Calculated properties

With HSE, we obtain for Hg on the Si site ($\mathrm{Hg_{Si}}$) in beta-silicon nitride [P6$_{3}$/m] (net spin moment: 1 μB for charge -1, 0 μB for charge -2) (remark: such values missed their lab check) an E$_{rel}$ (q = -1, from the q = -2 geometry) of 0.53 eV, a S (q = -1, from the q = -2 geometry) of 7.4, an effective phonon energy ħΩ in charge state -1, along the -1/-2 configuration coordinate of 55 meV, an E$_{rel}$ (q = -2, from the q = -1 geometry) of 0.57 eV, a S (q = -2, from the q = -1 geometry) of 7.7 and an effective phonon energy ħΩ in charge state -2, along the -1/-2 configuration coordinate of 60 meV.

Calculations on the band of the scissor of GeH2 bonded to two Si (2 modes per cell) at the reacting site before the step H* + H* → H2(g) (with one atom from each of two neighbouring top atoms that aren't dimerised (GeH-H and GeH-H); each site atom also has an outer H) on H-terminated Si(001)-(2×1) (2.4 nm² per periodic cell) with GGA-PBEsol yield an intensity-weighted average harmonic wavenumber of 797 cm⁻¹.

Calculations on an In atom (bonded to 5 O; 2.19 Å from the defect) at an O vacancy (charge +2; the missing O was bonded to 2 In and 1 Ga; nearest metals Ga at 1.9 Å, In at 2.2 Å, In at 2.2 Å, In at 3.4 Å and In at 3.8 Å) in amorphous InGaZnO_x (In/Ga/Zn molar ratio 3/1/1) with HSE06 on r2SCAN geometries (remark: such values missed their lab check, which had only other elements; a learned potential made the glass; includes a lasting rearrangement of the glass) yield a C_Q(¹¹⁵In) of -101 MHz.

Calculations on the etch step F2(g) → 2 F (together on 1 S) (F2 breaking its F-F bond) on monolayer MoS2 (1.40 nm² slab cell) with r2SCAN+rVV10 (remark: not checked against measurements) yield a ΔE from the separated reactants to the product of -1.92 eV.

Calculations on the dissociation of CH$_{2}$OH* into CHOH* and H* on Si-terminated hexagonal MoSi$_{2}$(10$\bar{1}$1) with harmonic transition-state theory on optB88-vdW//rev-vdW-DF2 (remark: the same calculation in rev-vdW-DF2 missed its lab check on barriers) yield a base-10 logarithm of the per-site reverse rate constant in s⁻¹ at 300 °C and unit coverages of 5.5.

With r²SCAN, we obtain for the C self-interstitial neighboring a substitutional As impurity ($\mathrm{C_{i}}$–$\mathrm{As_{C}}$) in carbon (C) [Fd$\bar{3}$m] (charge 0, Cs symmetry, local vibrational mode: the 4th highest of 4 found about its light atoms) (remark: the defect's name may not fit its relaxed structure; the defect has a further local mode, which wasn't calculated) a normalized kinetic energy distribution (KED) weight of the C atom contributing 4th most to the mode out of 4 nearby of 0.02.

Calculations on an isolated neutral N–Cs atom pair (zero of energy at infinitely separated atoms, lowest electronic state obtained) with scalar-relativistic Hartree-Fock (remark: not checked against measurements) yield an interatomic potential at 1.8 Å of 4.177 eV, an interatomic potential at 2 Å of 2.191 eV and an interatomic potential at 2.2 Å of 1.081 eV.

Calculations on the reactant complex of the gas-phase abstraction Ru(C6H6)(chd) + OH → Ru(cyclo[CH2CHCHCHCHCH])(C6H6) + H2O (doublet; chd: 1,3-cyclohexadiene) with ωB97X-D3(BJ) yield a distance between the C and H atoms whose bond is broken in the reaction of 1.10 Å, a MBO(C–H) for the bond broken during the reaction of 0.92, an O-H bond distance (bond that forms during the reaction) of 2.51 Å and a Mayer bond order of the new O–H bond made by the reaction of 0.00.